Computed values

Task: estimate the r²SCAN+rVV10 result for the etch step *Ga + *AsH2 + HBr(g) → *Ga-Br + AsH3(g) (HBr turning AsH2 into AsH3; once the site has reacted with 2 HBr) on GaAs(110) (clean surface) (lateral cell size: 1.35 nm²).
Answer: Ga-Br distance at the transition state (a bond that the reaction forms) 2.82 Å, As-H distance at the transition state (a bond that the reaction forms) 1.93 Å, Br-H distance at the transition state (a bond that the reaction breaks) 1.65 Å, As-Ga distance at the transition state (a bond that the reaction breaks) 2.51 Å and lower bound on the transition state's imaginary frequency 217 cm-1

Task: estimate the DFT-r2SCAN result for an O atom (bonded to 3 In and 1 Zn at 1.94 to 2.57 Å) in amorphous In-Ga-Zn oxide (In:Ga:Zn = 5:1:3) (defect-free, quenched sample 5) (remark: such values missed their lab check; a learned potential made the glass; the sign means little, as η is near 1).
Answer: quadrupole coupling C_Q of ¹⁷O -2.05 MHz and field-gradient asymmetry η 0.92

Q: What does ωB97M-V/C-PCM//B3LYP-D4 give for the oxidative attack of HO₂⁻ on the Si–Si bond of the Si(SiH₃)(OH)₂–SiH₃ cluster model of Si in water (stepwise oxidation mechanism, 2 additional explicit waters, etchant concentration 1 mol/L) (remark: this method missed its lab check; the change with temperature is unreliable)?
A: The log10 of the Eyring rate per bond in s⁻¹ (80 °C, 1 mol/L of etchant) is 9.6.

Q: What does ωB97M-V/SMD//B3LYP-D4 with no outer waters give for [Ge(C₉H₆NO)(OH)₄]− in water (octahedral, singlet, ligand bound by 1 phenolic O and 1 ring N; ligand, in any protonation state: 8-hydroxyquinolinate)?
A: The HOMO energy is -7.886 eV, the LUMO energy (may be a diffuse state) is 0.174 eV, the continuum solvation energy is -319.8 kJ/mol and the dipole moment (about the center of mass) is 16.29 D.

Task: estimate the DFT-HSE06 result for the F_{O}–Y_{Hf} pair in monoclinic HfO₂ (charge +1, spin 1/2, on the O site with 3 Hf at a mean 2.08 Å, about C1 symmetry, nucleus: O with 3 Hf at 2.04 to 2.16 Å, 2.83 Å from the atom with the most spin).
Answer: isotropic ¹⁷O hyperfine coupling a -6.34 MHz, axial ¹⁷O hyperfine coupling b (A∥ = a + 2b) -6.71 MHz, net spin on the atom (in its Voronoi cell) 0.038 electrons, net s spin on the atom (in its PAW sphere) 0.001 electrons and net p spin on the atom (in its PAW sphere) 0.034 electrons

Q: What does RPBE give for Cu occupying Ni sites at the coincidence-lattice interface of NiAl(110) against Si-terminated SiC(111) of the 3C polytype (one impurity atom per 1.16 nm², near-coincidence match of 10:14 surface cells, in-plane rotation 10.9°, misfit accommodated by straining SiC 1.4% and -0.6%) (remark: not checked against measurements; an idealized interface, with no sites tried inside the SiC)?
A: The segregation energy from a substitutional site in bulk NiAl (negative if bound) (most stable site) is -0.24 eV.

Task: estimate the DFT-r2SCAN result for ZnO [P6₃mc] (hexagonal wurtzite, stretched by the same strain along both axes in (11-20), thickness unconstrained).
Answer: distance between the Zn-O neighbours that the load stretches most (at 14.5% biaxial strain) 2.426 Å, distance between the Zn-O neighbours that the load stretches most (at 15% biaxial strain) 2.870 Å and distance between the Zn-O neighbours that the load stretches most (at 16% biaxial strain) 2.968 Å

Q: What does r²SCAN on HSE06 geometries give for the Mo_{In}–Fᵢ pair in c-In₂O₃ (charge +1, spin 1/2, on the In site with 6 O at a mean 2.19 Å, about C1 symmetry, nucleus: In with 6 O at 2.13 to 2.22 Å, 3.42 Å from the atom with the most spin) (remark: the isotropic part lacks core polarization)?
A: The isotropic ¹¹⁵In hyperfine coupling a is 174 MHz and the axial ¹¹⁵In hyperfine coupling b (A∥ = a + 2b) is 1.92 MHz.

Q: What does DFT-r2SCAN give for a Ga atom (bonded to 4 O; 2.71 Å from the defect) at an O vacancy holding one H (charge +1; as H on metal; the missing O was bonded to 2 Ga and 1 Zn; nearest metals Ga at 1.8 Å, Zn at 2.1 Å, Ga at 2.7 Å, Ga at 3.6 Å and Ga at 3.6 Å) in a-GaZnO (Ga:Zn = 2:1) (remark: such values missed their lab check; a learned potential made the glass)?
A: The quadrupole coupling C_Q of ⁷¹Ga is -13.4 MHz and the field-gradient asymmetry η is 0.86.

Q: What does DFT (LDA) give for perovskite CaTiO3 with 6 Sr for Ca and 6 Zr for Ti in 8 formula units (one quasi-random cell, stress-free, space group P1) (remark: not checked against measurements)?
A: The calculated band gap is 3.1 eV.

Task: estimate the RPBE-D3//r²SCAN+rVV10 result for BCl3 adsorbed on hydroxylated monoclinic ZrO2(-111), with 2.3 terminal OH, 2.3 bridging OH and 2.3 H2O per nm² (coverage 0.75 per nm², intact) (remark: not checked against measurements; a bond of the surface opens).
Answer: adsorption energy (negative if bound) -1.71 eV

Q: What does B2GP-PLYP-D3(BJ)//ωB97X-D3(BJ) give for the gas-phase dissociative electron attachment e⁻ + Se(OH)(OtBu) → Se(OtBu) + OH⁻ (remark: not checked against measurements)?
A: The thermochemical threshold energy at 0 K is 1.05 eV.

Q: What does DFT-r2SCAN give for a Ga dangling bond (backed by three N) with added NH2 near the interface of Al2O3 on Al0.25Ga0.75N(0001) (at a depth of 0.8 Å in Al₀.₂₅Ga₀.₇₅N, measured from interface 1 between its Ga face (0001) and Al₂O₃) (remark: one site in one model; the site was built around H, so may be tight; a lower structure may be missing; the passivant also bonds to other atoms; its depth differs with its charge; not checked against measurements)?
A: The passivation reaction energy (negative if exothermic) exchanging atoms with N2 molecules and H2 molecules (Fermi level at mid-gap of Al0.25Ga0.75N) is -0.86 eV and the passivation reaction energy (negative if exothermic) from NH3, releasing 1/2 H2 (Fermi level at mid-gap of Al0.25Ga0.75N) is 0.13 eV.

Task: estimate the PBEsol on HSE06 geometries result for the Sc_{Al}–Ti_{Al} pair in 2H-AlN (charge -1, spin 1, about Cs symmetry, nucleus: Ti with 4 N at 2.03 to 2.22 Å, part of the defect and with the most spin).
Answer: net spin on the atom (in its Voronoi cell) 1.244 electrons

Task: estimate the LC-ωPBE-D3(BJ)/SMD//B3LYP-D4 result for aqueous-phase acidic Si–F hydrolysis with H₃O⁺ in a Si(SiH₃)₃–F cluster representing silicon after halogen etching (4 extra explicit H2O, [etchant] = 1 M, associative pathway) (remark: this method missed its lab check; rough, as its top isn't a saddle; probably too high, as the hydronium must stay beside the bond).
Answer: Gibbs energy barrier at 25 °C (largest rise from the reactants or any minimum reached first) 70.3 kJ/mol and log10 of the Eyring rate per bond in s⁻¹ (25 °C, 1 mol/L of etchant) 0.5

Task: estimate the RPBE result for FeAl [Pm-3m] (under [110] uniaxial tensile stress) (remark: not checked against measurements; in r2SCAN an instability sets in before the peak).
Answer: engineering tensile strain at the peak stress 27.5 %

Task: estimate the RPBE//r²SCAN+rVV10 result for the etch step (*N)2(*NH)Si(NH2) + HBr(g) → (*N)2(*NH)SiBr + NH3(g) (HBr replacing NH2) on β-Si₃N₄(0001) passivated by 6.0 NH₂ and 6.0 NH per nm² (in-plane supercell area: 1.50 nm2) (remark: not checked against measurements; a proton is already shared or passed in the adsorbed state).
Answer: adsorption energy before reaction (negative if bound) -0.73 eV

Task: estimate the r²SCAN+rVV10 result for the band of the antisymmetric C-H stretch of CH3 bonded to Si (6 modes per cell) at the reacting site after the step O-H* + SiMe3(NMe2) → O-SiMe3* + HNMe2 on hydroxylated hexagonal La₂O₃(0001) surface with 10.0 OH/nm² (slab model with a cell area of 1.2 nm²) (remark: not checked against measurements; one of several forms of this termination; the product may have lower forms).
Answer: infrared intensity (per cell, field normal to the surface) 33 km/mol

Q: What does binary-encounter-Bethe (BEB) theory on G0W0 levels//ωB97X-D3(BJ) give for gaseous Ge(SH)4 (name: tetrakis(sulfanyl)germane) (remark: not checked against measurements)?
A: The total electron-impact ionization cross section at 70 eV is 20.2 Å², the total electron-impact ionization cross section at 100 eV is 18.7 Å², the total electron-impact ionization cross section at 200 eV is 13.8 Å², the total electron-impact ionization cross section at 500 eV is 7.65 Å² and the total electron-impact ionization cross section at 1000 eV is 4.53 Å².

Q: What does DD-PBE0 on HSE06 geometries give for the Mg_{Ti}–Hᵢ pair in rutile (TiO₂) (charge 0, spin 1/2, about C1 symmetry, nucleus: Mg with 6 O at 2.02 to 2.09 Å, part of the defect, 2.09 Å from the atom with the most spin) (remark: this charge is never the stable one)?
A: The quadrupole coupling eQVzz/h of ²⁵Mg is 2.48 MHz and the net spin on the atom (in its Voronoi cell) is -0.003 electrons.

Task: estimate the DFT-HSE06 result for the Mg_{Si}–Oᵢ pair in 4H-SiC [P6₃mc] (most stable geometry for each charge state) (remark: not checked against measurements).
Answer: relaxation volume (charge -2, Fermi level at the valence band top) 17.3 Å³, relaxation volume (charge -2, Fermi level at the conduction band bottom) 16.6 Å³, slope of the formation energy with tensile biaxial strain in the (001) plane (charge -2, Fermi level at the valence band top) -442 meV/%, slope of the formation energy with tensile strain under uniaxial stress along [100] (charge -2, Fermi level at the valence band top, minimum over orientations) -266 meV/% and slope of the formation energy with tensile strain under uniaxial stress along [100] (charge -2, Fermi level at the valence band top, maximum over orientations) -117 meV/%

Task: estimate the LAK on r²SCAN geometries result for an O atom (bonded to 1 In and 3 Zn; 2.78 Å from the defect) at an O vacancy holding two H (charge +2; as one H on metal and a hydroxyl; the missing O was bonded to 2 In and 2 Zn; nearest metals In at 2.1 Å, Zn at 2.1 Å, Zn at 2.4 Å, In at 2.8 Å and Zn at 3.0 Å) in amorphous In-Zn oxide (In:Zn = 1:2) (remark: such values missed their lab check; a learned potential made the glass).
Answer: quadrupole coupling C_Q of ¹⁷O -1.33 MHz

Q: What does ωB97M-V//ωB97X-D3(BJ) give for the ligand redistribution TaH₂F₃(g) + AlH₃(g) → TaH₃F₂(g) + AlH₂F(g) (remark: not checked against measurements)?
A: The reaction enthalpy at 298 K is -20.0 kJ/mol, the Gibbs energy of reaction at 100 °C and 1 bar is -25.6 kJ/mol, the Gibbs energy of reaction at 200 °C and 1 bar is -27.1 kJ/mol, the Gibbs energy of reaction at 300 °C and 1 bar is -28.7 kJ/mol and the Gibbs energy of reaction at 400 °C and 1 bar is -30.2 kJ/mol.

Task: estimate the DFT-r2SCAN result for Ag at the Σ11 (113)[1-10] symmetric tilt grain boundary in bcc Mo (substituting for Mo 2.0 Å from the boundary plane, one solute atom per 0.99 nm²) (remark: this method missed its lab check).
Answer: segregation energy from a substitutional site in bulk Mo (negative if bound) -0.62 eV

Task: estimate the ωB97M-V/C-PCM//B3LYP-D4 result for Si–N bond cleavage by aqueous HF₂⁻ in the silicon nitride cluster model SiF₃-N(SiH₃)₂ (2 extra explicit H2O, [etchant] = 1 M, associative pathway) (remark: this method missed its lab check).
Answer: Gibbs energy of the reactant complex relative to the separated reactants (25 °C) 27.3 kJ/mol, Gibbs energy of the first transition state relative to the separated reactants (Si-F forms and H transfer, 25 °C) 27.7 kJ/mol, Gibbs energy of the first intermediate relative to the separated reactants (adduct, 25 °C) -23.3 kJ/mol, Gibbs energy of the second transition state relative to the separated reactants (Si-F forms and H transfer, 25 °C) 6.0 kJ/mol, Gibbs energy of the second intermediate relative to the separated reactants (adduct, 25 °C) 10.1 kJ/mol and Gibbs energy of the third transition state relative to the separated reactants (2 H transfers, 25 °C) 30.5 kJ/mol

Q: What does DD-PBE0 on r²SCAN geometries give for an extra W atom in amorphous GeSe (charge 0, mean over cells' lowest sites) (remark: not checked against measurements; a learned potential made the glass)?
A: The solution energy (against a free W atom) is -6.96 eV.

Q: What does DFT-r2SCAN give for HfSi₂ [Cmcm] (C49-type, c < a < b, shear on the (010) plane in the [100] direction, all other stresses relaxed)?
A: The volume change (at 21% shear strain) is 5.2 % and the volume change (at 22.8% shear strain) is 5.9 %.

Q: What does r²SCAN molecular dynamics give for the recoil ejection of WCl from the surface of (110)-oriented tungsten with 7.1 × 10¹⁴ chlorine atoms/cm² added to its bare surface (outward normal recoil on the WCl moiety as a whole, bridging ligands shared with neighbours included, surface coordination 10 W-W/1 W-Cl/2 Cl-W, W 1.93 Å down from the highest atom, 0.85 nm² surface cell, 0 K, 12.68 eV, one trajectory)?
A: The rise of the WCl (at 16.15 fs) is 0.530 Å, the rise of the WCl (at 33.79 fs) is 1.05 Å, the rise of the WCl (at 53.72 fs) is 1.56 Å, the rise of the WCl (at 76.16 fs) is 2.06 Å, the rise of the WCl (at 101.92 fs) is 2.54 Å and the rise of the WCl (at 136.14 fs) is 3.05 Å.

Task: estimate the ωB97M-V/C-PCM//B3LYP-D4 result for hydrolytic cleavage of the silicon–oxygen bond of the SiO₂ model compound Si(OH)F₂-OSiH₃ by H₃O⁺ in aqueous acid (4 extra explicit H2O, [etchant] = 1 M, associative pathway) (remark: this method missed its lab check; probably too high, as the hydronium must stay beside the bond).
Answer: Gibbs energy barrier at 25 °C (largest rise from the reactants or any minimum reached first) 69.1 kJ/mol and log10 of the Eyring rate per bond in s⁻¹ (25 °C, 1 mol/L of etchant) 0.7

Task: estimate the DFT-HSE06 result for a Ta_{Hf} center in ordered Hf₀.₅Zr₀.₅O₂ [Pc] (polar orthorhombic phase, Hf and Zr in alternate (001) planes, charge 0, spin 1/2, about C1 symmetry, nucleus: Zr with 7 O at 2.04 to 2.26 Å, 3.92 Å from the atom with the most spin) (remark: hardly checked against measurements for such a metal; the isotropic part is numerically unsure by about 3 MHz; the isotropic part lacks core polarization).
Answer: principal ⁹¹Zr hyperfine value (smallest in size) -3.13 MHz, principal ⁹¹Zr hyperfine value (middle in size) -3.25 MHz and principal ⁹¹Zr hyperfine value (largest in size) -5.41 MHz

Q: What does rev-vdW-DF2 give for Ir(100): SiHOC(CF₃)(CHC(CF₃)(O))* -> SiOC(CF₃)(CHC(CF₃)(O))* + H* (remark: not checked against measurements)?
A: The reaction energy (each species adsorbed separately) is -0.27 eV.

Q: What does HSE06-D3(BJ)//r²SCAN+rVV10 give for the etch step (*N)(*O)2Si(NH2) + HF(g) + H2O(g) → (*N)(*O)SiF(NH2) + *OH + H2O(g) (HF breaking the Si-O back bond, with H2O as the proton's relay) on amorphous Si₂N₂O with NH₂, OH and NH surface densities of 1.7, 3.4 and 3.4 nm⁻², respectively (at the Si atom initially bonded to two O (1.63, 1.64 Å) and two N (1.71, 1.72 Å), 1.63 Å bond cleaved, 1.18 nm² surface cell) (remark: r2SCAN+rVV10 missed its lab check on barriers; a better way to the gas may need less; a higher saddle may lie on the way; a lower path may exist; its edge-sharing tetrahedra may be unusually reactive; one patch of a glass that a learned potential made; one site of one small amorphous model; the surface is metastable, as it has a lower form)?
A: The overall barrier (largest rise from any state to a later one, desorption included) is 1.39 eV.